compound, case, method, remark, decimal log of the ratio of uptake rates on oxidized TiN and on SiO2 at 150 °C, decimal log of the ratio of uptake rates on oxidized TiN and on SiO2 at 250 °C, decimal log of the ratio of uptake rates on oxidized TiN and on SiO2 at 350 °C
"TiN(111) having a complete layer of O at the next N positions with H on one O in three, as against amorphous SiO2 with 4.1 OH/nm²", "initial uptake of HfCl4 after the inhibitor butylphosphonic acid (100 Pa; a layer with a one-molecule gap in each cell wherever it stays), precursor supplied at 10 Pa", transition-state theory on r²SCAN+rVV10 (no better than guessing on published processes), "this method missed its lab check on sticking probabilities; first steps on ideal surfaces, not a film's selectivity; one patch of a glass that a learned potential made; the slab has a lower form; this approach missed its lab check on selectivity; uptake on SiO2 may be too high; uptake on oxidised TiN is rough", 0.0, 0.0, 0.0